First-principles data

Crystal, Symmetry, Case, Method, Result
Ca₆Mg₅Al, "C2/m, monoclinic", "neutral Mg vacancy defect (site 3 of 3), cell size N_atoms = 24", DFT-PBEsol, density of states within about 0.4 eV of the Fermi energy 0.776 states/eV per atom
SnGe11Si4, P1, "neutral Ge vacancy (site 11 of 11), 32-atom cell", DFT-PBEsol, average outward relaxation of the first-neighbor shell around the defect -0.215 Å; maximum host-atom displacement 0.553 Å